At the r2SCAN level, Ti3AlO (Cmcm, no. 63) shows a unit-cell parameter a of 3.021 Å, a unit cell dimension b of 10.68 Å, a c of 8.493 Å, a volumetric mass density of 4.523 g/cm^3, a ⟨d_NN⟩ of 2.209 Å and a minimum interatomic distance of 2.071 Å. According to CAM-B3LYP+SOC, Se on the S site (SeS) in AgZn2InS4 (I-42m, no. 121) (1 in 16) has a calculated max. energy gap near E_F of 4.742 eV and a calculated E_LUMO − E_HOMO of 4.742 eV. When undoped Ag0.5In0.5ZnS2 (alloy) is measured, the optical gap is 1.95 eV (solid solution of ZnS and AgInS2). At the SG4 level, Y2SSeH2 (P-3m1) shows a calculated minimum direct band gap of 1.782 eV. According to PBEsol, a neutral vacant Te site (VTe) in Hf2BTe (R-3m, no. 166) (28-atom cell) has an electronic density of states near the Fermi level (within about 0.4 eV) of 0.418 states/eV per atom. At the r²SCAN+SOC level, HfPdCuGa (110) (F-43m, no. 216) (6.6 Å film) shows a specific surface energy of 1.68 J/m². According to LDA, S on the Br site (SBr) in LiBr (F-43m, no. 216) (1 in 27) has a M_tot per cell of 1 μ_B and a largest atomic spin magnetic moment of 0.734 μ_B. At the MACE-MPA-0 (machine-learned potential) level, a neutral Nb vacancy (site 2 of 2) in Ta10Nb3 (P-1) (26-atom cell, Ta-rich) shows a defect formation enthalpy ΔH_f of 2.77 eV. At the r2SCAN level, a neutral vacant Mg site (VMg) (site 2 of 3) in SrMg6In6 (C2/m, no. 12) (26-atom cell) shows an average outward breathing displacement of the defect's nearest neighbours of -0.087 Å and a largest atomic shift in the host crystal of 0.211 Å. At the r2SCAN level, Si substituting for Ge (12-fold site) in Ta8Ge5 (R-3m) (1 in 10) shows a substitution energy of -0.41 eV. At the r2SCAN level, YIrGa (Pnma, no. 62) shows an electronic density of states near the Fermi level (within about 0.4 eV) of 0.557 states/eV per atom. At the HSE06 level, the (100) surface of PbSn2Te3 (Immm) (11.2 Å film) shows a calculated minimum direct band gap of 0.307 eV. According to HSE06, the (111) surface of L12 ZrPt3 (Pm-3m) (6.9 Å film) has a workfunction of 5.07 eV.